compound, symmetry, case, method, remark, result, experiment
C1 Ga1 Ge1 V1, No. 156, under 4.5 GPa pressure, GGA-PBEsol, doubtful, max. atomic spin moment m_s 0.294 Bohr magnetons, -
CoNi3O4, Cmmm, +3% uniaxial strain along [001], r2SCAN+rVV10, -, max. atomic spin moment m_s 2.571 Bohr magnetons, -
Cd3 Mg1 Mn4 O8, No. 156, -, GGA-PBEsol, not the ground state, max. atomic spin moment m_s 4.313 Bohr magnetons, -
Na3Ca3NiAs4, P63mc, -, GGA-PBE, -, max. atomic spin moment m_s 0.000 Bohr magnetons, -
Ag2CoBi, Fm-3m, -, GGA-PBE, -, max. atomic spin moment m_s 1.480 Bohr magnetons, -
Gd3 Mg1 Ni14, No. 160, -, PBE+U, -, max. atomic spin moment m_s 6.950 Bohr magnetons, -
Mn1 S1, No. 166, -, LDA, -, max. atomic spin moment m_s 3.928 Bohr magnetons; harmonic average of the effective mass of holes over crystal directions 0.243 m0, "Mn1 S1 (α, Fm-3m): ordered moment 5 μB (for Mn, low temperature, neutron diffraction)"
I6 Ni1 Sn1, No. 146, -, LDA (VWN), -, max. atomic spin moment m_s 1.154 Bohr magnetons, -